DFT results

1. LaAgCd [P-6m2]: r2SCAN enthalpy of formation -0.4 eV per atom
2. hexagonal PbF2 [P-62m]: r2SCAN theoretical density 8.75 g/cc, energy above the convex hull of competing phases 19 meV/atom, cohesive energy (E_coh) 4.06 eV per atom; vs observed: PbF2 (phase not stated): density = 8.445 g/cm³ (298 K), cohesive energy = 244.2 kcal/mol (experimental atomization energy per formula unit)
3. trigonal Tl2WO4 [P-3m1]: r²SCAN+rVV10 largest principal effective mass of holes 3.31 m_e, energy separation between the highest and second-highest valence bands at the VBM k-point 0.98 eV, minimum energy separation to the next conduction band for states near the CBM 0.28 eV, minimum splitting between the top two valence bands near the VBM 0.46 eV
4. trigonal SrMnZnAs2 [P3m1]: HSE06 computed band gap 1.2 eV